Calculated properties

Crystal	Symmetry	Method	Result
CuAc₂P₂O	C2/m	r2SCAN	electrons per atom (filled shells, P 3p) 3.7; band centre from the valence band top (filled shells, P 3p) -2.84 eV; electrons per atom (filled shells, O 2p) 4.6; band centre from the valence band top (filled shells, O 2p) -4.13 eV
CsK2Cd2Cl7	I4/mmm	r2SCAN+rVV10	electron mass (in the ab plane) 0.37 m_e; electron mass (along c) 1.7 m_e
BaCd(SeO4)2	R-3	r2SCAN	electrons per atom (filled shells, Ba 5p) 6.0; band centre from the valence band top (filled shells, Ba 5p) -10.10 eV; electrons per atom (filled shells, Cd 4d) 9.9; band centre from the valence band top (filled shells, Cd 4d) -5.47 eV; electrons per atom (filled shells, Se 4p) 1.4; band centre from the valence band top (filled shells, Se 4p) -4.99 eV
Bi₅Y₄Ca	Immm	r2SCAN+rVV10	plasma frequency 2.59 eV; rms Fermi velocity 5.78 ×10⁵ m/s; resistivity times mean free path 44.6 ×10⁻¹⁶ Ω m²; lowest plasma frequency 2.09 eV; highest plasma frequency 2.84 eV; resistivity times mean free path along best axis 38.1 ×10⁻¹⁶ Ω m²